Calculated properties

HfB2 (P6/mmm), AlB2-type, uniaxial tension along [2-1-10], other stress components relaxed
functional: r2SCAN
d(B–B) (most elongated B–B bond, tensile strain ε = 0%): 1.811 Å
d(B–B) (most elongated B–B bond, tensile strain ε = 1%): 1.825 Å
d(B–B) (most elongated B–B bond, tensile strain ε = 2.5%): 1.846 Å
d(B–B) (most elongated B–B bond, tensile strain ε = 5%): 1.883 Å
d(B–B) (most elongated B–B bond, tensile strain ε = 7.5%): 1.921 Å
d(B–B) (most elongated B–B bond, tensile strain ε = 10%): 1.961 Å